First-principles data

Within rev-vdW-DF2, the (11-20) surface of LaAg2Zn (R-3m) (6.9 Å film) (remark: doubtful: it includes the strain energy of another functional's geometry) is found to have a surface energy σ of 1.01 J/m^2.
Within DFT-r2SCAN, TaW2MoGe8 (Pm) is found to have a density of states within about 0.4 eV of the Fermi energy of 0.285 states/eV per atom.
Within r2SCAN+D3(BJ)-ATM, v_V[0] in V2MoAu (P4/mmm) (32-atom supercell, elemental reference states) is found to have an E_form of 1.93 eV.
Sr2ZnNP (P2_1/m) was studied in mBEEF, where its atomic volume equals 22.1 A^3/atom.
As_Si (site 1 of 2) in Mo4Co4GeSi3 (C2) (1-in-9 replacement) was studied in DFT-HSE06, where its ΔE_sub equals 2.01 eV.
Within DFT-PBEsol, Ba2Ag6In (P-3m1) (remark: without LO-TO splitting) is found to have a highest-frequency Γ mode without LO–TO splitting of 133 cm⁻¹.
Within r2SCAN+D3(BJ), V_Rb[0] in RbLuO2 (P6_3/mmc) (32-atom supercell, elemental reference states) is found to have an E_form of 3.25 eV.
Sc_Zn in wolframite-type zinc tungstate (1-in-4 replacement) was studied in r2SCAN+D3(BJ), where its ΔE_sub equals -4.21 eV.
Within CHGNet 0.3.0 (machine-learned potential), a (010) slab of SrMn2F6 (C2/m) (film thickness 4.1 Å) (remark: not the ground state) is found to have a surface energy σ of 0.29 J/m^2.
Within DFT (LDA), a (110) slab of Zr2Pt3Si4 (Cmce) (film thickness 10.1 Å) is found to have a calculated band-gap energy of 0.00 eV.
AlInGa4SeS5 (Cm) was studied in PBEsol+D3(BJ) (remark: doubtful: it includes the strain energy of another functional's geometry), where its enthalpy of formation equals -0.67 eV per atom.
Cl_O (site 1 of 2) in TaTi2O6 (P4_2/mnm) (1-in-24 replacement) was studied in HISS, where its total magnetization of the cell equals 5 μ_B and its largest local magnetic moment (spin contribution) equals 0.745 μ_B.
Within DFT-r2SCAN, the (110) surface of Pt5NiCu4 (P4/mmm) (5.8 Å film) (remark: doubtful) is found to have a surface energy σ of 2.09 J/m^2.
A neutral Ge vacancy (next to 2 Ge and 2 Si) in Sn5Ge4Si3 (Cm) (36-atom cell, from the pure elements) was studied in PET-OMat-S (machine-learned potential), where its E_form equals 0.46 eV.
Within BLYP+U, a (010) slab of chromium diarsenide (Cmc2_1) (film thickness 22.7 Å) (remark: doubtful: it includes the strain energy of another functional's geometry) is found to have a surface energy σ of 0.20 J/m^2.
A (11-20) slab of Pb2CdSn2S5 (R-3m) (film thickness 4.1 Å) was studied in HSE03, where its calculated direct band gap equals 2.188 eV.